First-principles data

- an isolated pair of neutral V and Te atoms, lowest electronic state found, relative to the separate atoms: scalar-relativistic PBE0 (remark: not checked against measurements) interaction energy (0.3 Å apart) 7710.9 eV, interaction energy (0.35 Å apart) 5204.8 eV, interaction energy (0.4 Å apart) 3654.3 eV, interaction energy (0.45 Å apart) 2653.8 eV, interaction energy (0.5 Å apart) 1960.2 eV, interaction energy (0.6 Å apart) 1072.8 eV
- substitutional Ge at the Mo site 4.1 Å below the Si-terminated Mo3Si(110) surface: rev-vdW-DF2 (remark: this method missed its lab check on pure metals) substitution energy (Ge taken from solid Ge, Mo returned to solid Mo) 1.69 eV
- amorphous gallium-zinc oxide (2:1 Ga:Zn), O atom (bonded to 2 Ga and 2 Zn at 1.83 to 2.49 Å), defect-free, quenched sample 2: LAK on r2SCAN geometries (remark: such values missed their lab check; a learned potential made the glass) quadrupole coupling C_Q of ¹⁷O -3.75 MHz
- amorphous Al2O3 with 7.2 OH per nm², reaction O-H* + Mo(NMe2)4 → O-Mo(NMe2)3* + HNMe2 (Mo(NMe2)4 = tetrakis(dimethylamido)molybdenum) at a full inhibitor layer of (dimethylamino)trimethylsilane (bound by SiMe3(NMe2) + H* → SiC3H9* + C2H7N; 2.7 per nm²), less one molecule per cell,, 1.11 nm² cell, gas at 10 Pa: transition-state theory on r2SCAN+rVV10 (remark: not checked against measurements; its electronic state is in doubt; one patch of a glass that a learned potential made; the slab has a lower form; with estimated vibrations) Arrhenius activation energy of the reaction from the adsorbed state (250 °C) 0.98 eV, log10 of the prefactor of the reaction from the adsorbed state in s⁻¹ (250 °C) 10.2, log10 of the rate constant of the reaction from the adsorbed state in s⁻¹ (250 °C) 0.8, log10 of the reverse rate constant in s⁻¹ (250 °C) 6.5, log10 of the reaction probability per collision (250 °C) -10.5
- decomposition SiI2* → SiI* + I* over MnP-structured RhSi (011), Si termination, axes b < a < c: r2SCAN+rVV10//rev-vdW-DF2 (remark: the same calculation in rev-vdW-DF2 missed its lab check) activation barrier from the adsorbed reactant 0.33 eV, energy of the transition state relative to the gas-phase reactant -3.06 eV
- C in Fd-3m, interstitial Si, neutral, 2 unpaired electrons, 1e20 defects/cm³: r2SCAN + T-matrix and Boltzmann transport (remark: this method missed its lab check; leaves out scattering by the defect's spin or reorientation) lattice thermal conductivity at 300 K (with only the defect's force-constant change, as if it had no mass) 605 W/(m K)
- Sn on In's site with added H near the interface of amorphous Al2O3 on bixbyite In2O3(001), 0.9 Å into the bixbyite In2O3 from interface 1: DFT-HSE06 (remark: one site in one model; the passivant doesn't stay bonded at the defect; its depth differs with its charge; not checked against measurements) binding energy (positive if bound) relative to a free H atom (charge +1 before and after) -0.41 eV
- bare CoSi2(111) slab whose topmost trilayer is Si–Co–Si, C atom (in C6H18N3Si; bonded to 3 H and N; one of 6 alike) of reacted SiH(NMe2)3 (split into C6H18N3Si (on Co and Si) and H (on Co)), coverage 0.91 per nm²: PBEsol ΔSCF on r2SCAN+rVV10 geometries (remark: not checked against measurements; other products may be lower) core-level C 1s binding-energy shift (relative to C bonded to 3 H and N in gaseous SiH(NMe2)3, after adding the adsorbate-free surface's work function) 0.01 eV
- gas-phase reaction BHCl2 → BCl + HCl: rev-vdW-DF2//PBE0-D3(BJ) (remark: not checked against measurements) reaction enthalpy at 298 K 350.5 kJ/mol
- model 2 of the SiO2/Si3N4 interface, N dangling bond (backed by two Si) (charge +1; 5.3 Å into the amorphous Si3N4 from the interface; nearest its centre are N at 0.0 Å, N at 1.5 Å and Si at 1.7 Å) in a stack: PBEsol on HSE06 geometries (remark: atoms' shifts narrowly missed their lab check; one small model of the interface) initial-state N 1s binding-energy shift caused by the defect (one atom 0.0 Å from the defect's centre) 2.58 eV, initial-state N 1s binding-energy shift caused by the defect (one atom 1.5 Å from the defect's centre) 3.17 eV, initial-state Si 2p binding-energy shift caused by the defect (one atom 1.7 Å from the defect's centre) 1.45 eV, initial-state Si 2p binding-energy shift caused by the defect (one atom 1.8 Å from the defect's centre) 0.99 eV, initial-state N 1s binding-energy shift caused by the defect (one atom 2.7 Å from the defect's centre) 0.32 eV, initial-state Si 2p binding-energy shift caused by the defect (one atom 2.8 Å from the defect's centre) 1.09 eV
- AlH2(N(CH3)3) adsorbate on the Al/Co-terminated (110) surface of CoAl: rev-vdW-DF2 (remark: this method missed its lab check) formation energy (against Al(s), CH4(g), NH3(g) and H2(g)) -0.25 eV
- loss of one H atom from adsorbed CH2CH2OH to the Pt(111) surface, leaving CH2CHOH* and H*: RPBE//rev-vdW-DF2 activation barrier from the adsorbed reactant 0.46 eV